Computed values

At the PBEsol level, Hf2TaW6 in C2/m shows a V/N of 17 Å³/atom. At the HSEsol level, indium lutetium nitride (InLu₅N₆) in C2/m, #12 shows a calculated bandgap energy of 1.6 eV. At the TPSSh level, Pb5HgSeTe5 in P3m1 shows a calculated bandgap energy of 1.1 eV. According to PBEsol, Mn3B4 in Immm has a formation energy of -0.5 eV/atom. Experimentally, it has a formation enthalpy of -236.4 kJ/mol (orthorhombic, 298 K). According to MACE-MPA-0 (machine-learned potential), InAlS3 in R3c (remark: without LO-TO splitting) has a top zone-centre optical mode of 329 1/cm. According to HISS, vanadium carbide (V₃C₂) in Cmcm, #63 has a calculated bandgap energy of 0.0 eV. According to PBEsol+DMFT, niobium molybdenum chromium nitride (NbMo₂CrN₂) in P4mm, #99 (+3% biaxial strain in the (001) plane, other dimensions held) has a largest long-lived d-shell local moment in the paramagnetic state of 2.887 Bohr magnetons and a largest instantaneous d-shell moment m_inst of 3.253 Bohr magnetons. At the HSE06 level, LiCd2ScTe4 in I-42m shows a calculated bandgap energy of 2.5 eV.